DFT results

an adatom of tantalum on the (211)-oriented surface of CuAl$_2$-type Ta$_2$Si terminated by silicon atoms (top atoms shifted to the lowest form found in the cut's own cell) was studied in r2SCAN + transition-state theory with r2SCAN vibrations (remark: this method missed its lab check on pure metals' adatoms; may include the magnetism of the slab's underside; uses lower magnetic states in which it wasn't relaxed; this form of the face wouldn't be stable in equilibrium), where its log10 of the defect diffusivity along [$\bar{1}$11] in cm²/s at 300 °C equals -15.0, its log₁₀ δD (surface mass transport, cm³/s, 100 °C, along [$\bar{1}$11], stoichiometric) equals -40.4, its log₁₀ δD (surface mass transport, cm³/s, 300 °C, along [$\bar{1}$11], stoichiometric) equals -29.9 and its log₁₀ δD (surface mass transport, cm³/s, 400 °C, along [$\bar{1}$11], stoichiometric) equals -27.0. The silicon vacancy in TiSi$_2$ (titanium disilicide) in Fddd (with a the shortest axis and c the longest) was studied in PBEsol + transition-state theory with r2SCAN vibrations (remark: the same calculation in r2SCAN missed its lab check on diffusion in compounds), where its base-10 logarithm of the c-axis defect diffusivity in cm²/s at 300 °C equals -8.6. Within r2SCAN + transition-state theory with r2SCAN vibrations, the tantalum vacancy in TaSi$_2$ (tantalum disilicide) in P6$_2$22 (remark: this method missed its lab check on diffusion in compounds; a lower path may exist) is found to have a log10 of the basal-plane defect diffusion coefficient in cm²/s at 300 °C of -47.4. The ruthenium vacancy in Ru$_2$Al$_3$ in I4/mmm was studied in RPBE + transition-state theory with r2SCAN vibrations (remark: the same calculation in r2SCAN missed its lab check on diffusion in compounds; a lower path may exist; uses lower magnetic states in which it wasn't relaxed), where its base-10 logarithm of the c-axis defect diffusivity in cm²/s at 300 °C equals -51.9. Within r2SCAN + transition-state theory with r2SCAN vibrations, the zirconium vacancy in ZrSi$_2$ (zirconium disilicide) in Cmcm (remark: this method missed its lab check on diffusion in compounds; a lower path may exist) is found to have a base-10 logarithm of the c-axis defect diffusivity in cm²/s at 300 °C of -44.3. V_Rh at the Si-terminated (011) surface of MnP-type RhSi (ideal cut, lowest-energy termination) was studied in PBEsol + transition-state theory with r2SCAN vibrations (remark: the same calculation in r2SCAN missed its lab check on pure metals' adatoms; a lower path may exist), where its log10 D$_{defect}$ (cm²/s) at 300 °C, ⊥ [100] equals -19.4, its log10 of the surface mass-transport diffusivity δD (cm³/s) at 100 °C across [100], stoichiometric crystal equals -56.8, its log10 of the surface mass-transport diffusivity δD (cm³/s) at 300 °C across [100], stoichiometric crystal equals -39.7 and its log10 of the surface mass-transport diffusivity δD (cm³/s) at 400 °C across [100], stoichiometric crystal equals -35.0. Within r2SCAN + transition-state theory with r2SCAN vibrations, the scandium vacancy in ScAl in Pm$\bar{3}$m (remark: this method missed its lab check on diffusion in compounds) is found to have a log10(D$_{defect}$ / cm² s⁻¹) at 300 °C of -14.5. the Zr adatom on CrB-structured ZrSi(001) with mixed Si–Zr termination (ideal cut) was studied in PBEsol + transition-state theory with r2SCAN vibrations (remark: the same calculation in r2SCAN missed its lab check on pure metals' adatoms; its lowest form is Zr on Si's site plus Si adatom; this ideal face wouldn't be stable in equilibrium), where its log10 of the defect diffusivity along [100] in cm²/s at 300 °C equals -22.5, its log₁₀ δD (surface mass transport, cm³/s, 100 °C, along [100], stoichiometric) equals -62.1, its log₁₀ δD (surface mass transport, cm³/s, 300 °C, along [100], stoichiometric) equals -43.3 and its log₁₀ δD (surface mass transport, cm³/s, 400 °C, along [100], stoichiometric) equals -38.1. Within r2SCAN + transition-state theory with r2SCAN vibrations, Sc on Si's site paired with one Si vacancy in ScSi (scandium monosilicide) in Cmcm (remark: this method missed its lab check on diffusion in compounds; uses lower magnetic states in which it wasn't relaxed) is found to have a base-10 logarithm of the c-axis defect diffusivity in cm²/s at 300 °C of -18.6. Within r2SCAN + transition-state theory with r2SCAN vibrations, Si surface vacancy on Pt$_2$Si(001) (I4/mmm, Si-terminated) (ideal cut, lowest-energy termination) (remark: this method missed its lab check on pure metals' adatoms; this ideal face wouldn't be stable in equilibrium) is found to have a log10 D$_{defect}$ (cm²/s) at 300 °C of -13.8. Within RPBE + transition-state theory with r2SCAN vibrations, the Al vacancy on the Al/Cu-terminated (100) surface of C2/m CuAl (ideal cut, lowest-energy termination, cell with β = 125°) (remark: the same calculation in r2SCAN missed its lab check on pure metals' adatoms; its lowest form is Al vacancy plus Cu vacancy plus Cu adatom; this ideal face wouldn't be stable in equilibrium) is found to have a log10 of the defect diffusivity along [0$\bar{1}$0] in cm²/s at 300 °C of -7.9, a log₁₀ δD (surface mass transport, cm³/s, 100 °C, along [0$\bar{1}$0], stoichiometric) of -27.0, a log₁₀ δD (surface mass transport, cm³/s, 300 °C, along [0$\bar{1}$0], stoichiometric) of -20.8 and a log₁₀ δD (surface mass transport, cm³/s, 400 °C, along [0$\bar{1}$0], stoichiometric) of -19.1. Lu vacancy in LuSi in Cmcm was studied in PBEsol + transition-state theory with r2SCAN vibrations (remark: the same calculation in r2SCAN missed its lab check on diffusion in compounds), where its log₁₀ of the defect's own diffusivity parallel to b (cm²/s, not multiplied by defect concentration) at 300 °C equals -26.1.